Computed values

crystal	symmetry	functional	result
Y<sub>2</sub>VAsO<sub>8</sub>	I-4m2	PET-OMat-S+D3(BJ) (machine-learned potential)	G<sub>H</sub> 52.16 GPa; Hill Young's modulus E<sub>H</sub> 138.2 GPa; elastic stiffness coefficient c<sub>11</sub> 235.4 GPa; elastic stiffness coefficient c<sub>12</sub> 45.68 GPa; elastic stiffness coefficient c<sub>13</sub> 86.41 GPa; elastic stiffness coefficient c<sub>33</sub> 300.2 GPa
Cs2InCl5	I4mm	PET-OMat-S+D3(BJ) (machine-learned potential)	G<sub>H</sub> 4.46 GPa; Hill Young's modulus E<sub>H</sub> 11.77 GPa; elastic stiffness coefficient c<sub>11</sub> 15.33 GPa; elastic stiffness coefficient c<sub>12</sub> 7.48 GPa; elastic stiffness coefficient c<sub>13</sub> 9.05 GPa; elastic stiffness coefficient c<sub>33</sub> 15.73 GPa
Cs2YbBr3Cl	Immm	PET-OMat-S (machine-learned potential)	G<sub>H</sub> 7.18 GPa; Hill Young's modulus E<sub>H</sub> 18.50 GPa; ω<sub>max</sub>(Γ) of the simulation cell 242.6 cm⁻¹; formation energy referenced to the I4/mmm phases of Cs<sub>2</sub>YbCl<sub>4</sub> and Cs<sub>2</sub>YbBr<sub>4</sub> -8.265 meV per atom; Poisson's ratio (Hill) 0.289; speed of sound (longitudinal, polycrystalline) 2.361 km s⁻¹
Ba2Ca2SbBiS	I4mm	DFT (PBEsol)	G<sub>H</sub> 23.91 GPa; Hill Young's modulus E<sub>H</sub> 58.94 GPa; elastic stiffness coefficient c<sub>11</sub> 88.23 GPa; elastic stiffness coefficient c<sub>12</sub> 13.78 GPa; elastic stiffness coefficient c<sub>13</sub> 11.96 GPa